Calculated properties

Formula; System; Theory; Remark; Result
CF4(a) → CF3(a) + F(a) on the Rh(111) facet; -; RPBE//rev-vdW-DF2; not checked against measurements; reaction energy for separately adsorbed reactants and products 0.38 eV
cyclo[C(C(CH2)2)CH(O)CHC(CH)CHCH]* → cyclo[C(C(CH2)2)CH(O)CHC(C)CHCH]* + H* on Ru(0001); -; RPBE//rev-vdW-DF2; not checked against measurements; reaction energy for separately adsorbed reactants and products -0.23 eV
elementary step Al(C2H5)2Cl* → Al(C2H5)2* + Cl* at the Al/Ir-terminated (110) surface of IrAl; -; RPBE//rev-vdW-DF2; this method puts whole depositions too far uphill; reaction energy for separately adsorbed reactants and products 0.23 eV
the reaction CH2CHCCH* → CHCHCCH* + H* on Al-terminated θ-CuAl2(001); -; optB88-vdW//rev-vdW-DF2; not checked against measurements; reaction energy for separately adsorbed reactants and products 0.41 eV
HCl* + O* → OH* + Cl* step on the Si-terminated (112) facet of tetragonal WSi2; -; optB88-vdW//rev-vdW-DF2; "not checked against measurements; the surface itself rearranges"; reaction energy for separately adsorbed reactants and products -1.69 eV
CHCCHCHCHO(a) → CHCCHCHCO(a) + H(a) on the Mo(110) facet; -; optB88-vdW//rev-vdW-DF2; not checked against measurements; reaction energy for separately adsorbed reactants and products -0.62 eV
bare Cu(111) surface; "reaction HfCl4 → HfCl3* + Cl* at a full inhibitor layer of butanethiol (bound by BuSH → C4H9S* + ½ H2; 6.1 per nm²), 1.48 nm² supercell"; r2SCAN+rVV10; "not checked against measurements; a product has no bond to the surface, and might desorb; includes a rearrangement of the surface; the inhibitors move aside, over an unknown barrier"; ΔE_rxn (separated reactants → adsorbed products) 0.31 eV
SiOCH, modeled as methylated amorphous SiO2 with 2.8 Si-CH3 and 1.4 OH per nm²; reaction OH* + imidazole → N2C3H3* + H2O, 1.45 nm² supercell; optB88-vdW//r2SCAN+rVV10; "not checked against measurements; one patch of a glass that a learned potential made; the slab may have a lower form"; "ΔE_rxn (separated reactants → adsorbed products) -0.21 eV; ΔE_rxn (separated reactants → separated products) 0.34 eV; energy required to desorb the gaseous product 0.55 eV"
the reaction Hf(NH)Cl* → Hf(NH)* + Cl* on Hf/N-terminated HfN(100); -; r2SCAN+rVV10//rev-vdW-DF2; "this method puts whole depositions too far uphill; the program warned about an electronic state"; reaction energy for separately adsorbed reactants and products 0.88 eV
reaction dmap* → CH3N(CH2)CH2CH(CH3)O* + H* on Ni(111); dmap: 1-dimethylamino-2-propoxide; RPBE//rev-vdW-DF2; not checked against measurements; reaction energy for separately adsorbed reactants and products 0.28 eV
Ru(C2H5)Cl(CO)3* → RuCl(CO)3* + C2H5* on Al-terminated RuAl(100); -; rev-vdW-DF2; this method puts whole depositions too far uphill; reaction energy for separately adsorbed reactants and products -0.80 eV
non-crystalline Si3N4 with 4.3 surface NH2 and 4.3 surface NH per square nanometer; "reaction N-H* + Ru(EtCp)(dmpd) → N-Ru(EtCp)* + Hdmpd (Ru(EtCp)(dmpd) = (2,4-dimethylpentadienyl)(ethylcyclopentadienyl)ruthenium) at a full inhibitor layer of acetylacetone (enol) (bound by Hacac + NH2* → C5H7O2* + NH3; 3.4 per nm²), less one molecule per cell,, 1.16 nm² supercell"; HSE06-D3(BJ)//r2SCAN+rVV10; "not checked against measurements; its edge-sharing tetrahedra may be unusually reactive; one patch of a glass that a learned potential made; the slab has a lower form"; ΔE_rxn (separated reactants → adsorbed products) 2.23 eV